First-principles data

crystal & space group & system & theory & remark & result \\
\hline
α-quartz GeO$_{2}$ & - & defect pair of an oxygen monovacancy and substitutional hafnium on the germanium site (V$_{\mathrm{O}}$–Hf$_{\mathrm{Ge}}$), most stable configuration of each charge state & DD-r2SCAN & not checked against measurements & relaxation volume (charge +2, Fermi level at the valence band top) 5.8 Å³; relaxation volume (charge +2, Fermi level at the conduction band bottom) 20.9 Å³; slope of the formation energy with tensile biaxial strain in the (001) plane (charge +2, Fermi level at the valence band top) 10 meV/%; slope of the formation energy with tensile strain under uniaxial stress along [100] (charge +2, Fermi level at the valence band top, minimum over orientations) -2 meV/%; slope of the formation energy with tensile strain under uniaxial stress along [100] (charge +2, Fermi level at the valence band top, maximum over orientations) 10 meV/% \\
rock-salt TaC & Fm-3m & interstitial N, in the lowest form on its migration path & PBEsol & not checked against measurements & relaxation volume 10.3 Å³ \\
zinc-blende GaP & F-43m & Cd on Ga's site next to interstitial H, in its lowest form at each charge & DD-r2SCAN & the pair may not be bound; not checked against measurements & relaxation volume (charge -2, Fermi level at the valence band top) 12.6 Å³; relaxation volume (charge -2, Fermi level at the conduction band bottom) 18.3 Å³; slope of the formation energy with tensile biaxial strain in the (001) plane (charge -2, Fermi level at the valence band top, minimum over orientations) -83 meV/%; slope of the formation energy with tensile biaxial strain in the (001) plane (charge -2, Fermi level at the valence band top, maximum over orientations) -81 meV/%; slope of the formation energy with tensile strain under uniaxial stress along [110] (charge -2, Fermi level at the valence band top, minimum over orientations) -49 meV/%; slope of the formation energy with tensile strain under uniaxial stress along [110] (charge -2, Fermi level at the valence band top, maximum over orientations) -33 meV/% \\
c-BN & - & defect pair of substitutional carbon on the nitrogen site and substitutional carbon on the boron site (C$_{\mathrm{N}}$–C$_{\mathrm{B}}$), most stable configuration of each charge state & DD-r2SCAN & not checked against measurements & relaxation volume (charge +1, Fermi level at the valence band top) 0.7 Å³; relaxation volume (charge +1, Fermi level at the conduction band bottom) 1.3 Å³; slope of the formation energy with tensile biaxial strain in the (001) plane (charge +1, Fermi level at the valence band top, minimum over orientations) -64 meV/%; slope of the formation energy with tensile biaxial strain in the (001) plane (charge +1, Fermi level at the valence band top, maximum over orientations) -13 meV/%; slope of the formation energy with tensile strain under uniaxial stress along [110] (charge +1, Fermi level at the valence band top, minimum over orientations) -33 meV/%; slope of the formation energy with tensile strain under uniaxial stress along [110] (charge +1, Fermi level at the valence band top, maximum over orientations) 6 meV/% \\